First-principles data

[r²SCAN on HSE06 geometries] HfSiO4 (space group I41/amd), Al on Si's site next to Ti on Hf's site, charge +1, spin 1, about C1 symmetry, nucleus: Ti with 8 O at 1.94 to 2.35 Å, part of the defect, 4.49 Å from the atom with the most spin (remark: transition-metal guests' couplings missed their lab check; the orbital term is left out, and may be large; in a test radical the isotropic part was over 25% off the all-electron value): ⁴⁷Ti anisotropic hyperfine coupling b (A∥ = a + 2b) = 0.09 MHz